compound; space group; case; method; remark; result
Fe₃B₄; No. 71; (010) slab, 4.4 Å film; PBEsol; -; "mean nearest-neighbour (NN) spacing 1.877 Å; distance between the top and bottom atomic planes of the slab 3.039 Å; min. internuclear distance 1.679 Å"
CaTaIr; No. 129; (100) slab, 4.5 Å film; r²SCAN; -; "mean nearest-neighbour (NN) spacing 2.574 Å; distance between the top and bottom atomic planes of the slab 3.073 Å; min. internuclear distance 2.406 Å"
Zr₂AuC; No. 63; (001) slab, 9.3 Å film; r²SCAN; -; "mean nearest-neighbour (NN) spacing 2.405 Å; distance between the top and bottom atomic planes of the slab 7.066 Å; min. internuclear distance 2.250 Å"
CaRh₂Al₂; No. 127; (100) slab, 3.7 Å film; r²SCAN; -; "mean nearest-neighbour (NN) spacing 2.490 Å; distance between the top and bottom atomic planes of the slab 2.116 Å; min. internuclear distance 2.461 Å"
CsTl₂NbTe₄; No. 121; (100) slab, 8.2 Å film; HSE06; -; "mean nearest-neighbour (NN) spacing 2.918 Å; distance between the top and bottom atomic planes of the slab 7.685 Å; min. internuclear distance 2.568 Å"
NbO; Pm-3m; (110) surface, 9.9 Å film; r²SCAN; -; "mean nearest-neighbour (NN) spacing 2.021 Å; distance between the top and bottom atomic planes of the slab 8.575 Å; min. internuclear distance 1.943 Å"
Rb₂NaIrCl₆; No. 164; (112̄0) slab, 7.0 Å film; HSE06; -; "mean nearest-neighbour (NN) spacing 2.567 Å; distance between the top and bottom atomic planes of the slab 6.498 Å; min. internuclear distance 2.345 Å"
KMnF3; P21/m; (100) surface, 8.8 Å film; PBEsol; not the ground state; "mean nearest-neighbour (NN) spacing 2.145 Å; distance between the top and bottom atomic planes of the slab 7.875 Å; min. internuclear distance 1.930 Å"
NbMo; No. 221; (110) slab, 11.3 Å film; r²SCAN; -; "mean nearest-neighbour (NN) spacing 2.744 Å; distance between the top and bottom atomic planes of the slab 8.996 Å; min. internuclear distance 2.728 Å"
Ti2Ni2Al; P4/mbm; (100) surface, 6.7 Å film; r²SCAN; -; "mean nearest-neighbour (NN) spacing 2.448 Å; distance between the top and bottom atomic planes of the slab 5.321 Å; min. internuclear distance 2.375 Å"
AuAg; No. 74; (001) slab, 10.1 Å film; r²SCAN; -; "mean nearest-neighbour (NN) spacing 2.866 Å; distance between the top and bottom atomic planes of the slab 8.198 Å; min. internuclear distance 2.839 Å"
MgS2C2O6F6; R-3; sheet, 2 layers; HSE06+D3; -; "mean nearest-neighbour (NN) spacing 1.423 Å; out-of-plane distance between the outermost atoms 18.10 Å; mean layer spacing 10.38 Å"
LaYAg₂; No. 225; (110) slab, 5.2 Å film; r²SCAN; -; "mean nearest-neighbour (NN) spacing 2.967 Å; distance between the top and bottom atomic planes of the slab 3.182 Å; min. internuclear distance 2.930 Å"
TaPt; Cmcm; (010) surface, 10.4 Å film; r²SCAN; -; "mean nearest-neighbour (NN) spacing 2.721 Å; distance between the top and bottom atomic planes of the slab 8.129 Å; min. internuclear distance 2.704 Å"
Sc4PtAu2Zn; R-3m; (11-20) surface, 4.7 Å film; r²SCAN; -; "mean nearest-neighbour (NN) spacing 2.698 Å; distance between the top and bottom atomic planes of the slab 2.609 Å; min. internuclear distance 2.639 Å"
RbMgSbBr6; P312; (11-20) surface, 3.5 Å film; HSE06; -; "mean nearest-neighbour (NN) spacing 2.636 Å; distance between the top and bottom atomic planes of the slab 3.401 Å; min. internuclear distance 2.434 Å"